{"formula": "SiC", "sg": "P63mc", "case": "stacking fault (4,3) on (0001), 6H polytype, Zhdanov numbers counted towards the Si face", "xc": "HSE06 on r²SCAN geometries", "step in an electron's potential energy across the fault (going towards the cation face) [eV]": -0.046}
{"formula": "bare Ru(0001) slab", "case": "reacted SiH2I2 (split into Si (on Ru), 2 × H (on Ru) and 2 × I (on Ru)), coverage 0.99 per nm²", "xc": "r²SCAN on r²SCAN+rVV10 geometries", "remark": "other products may be lower", "work function with the adsorbate [eV]": 4.46}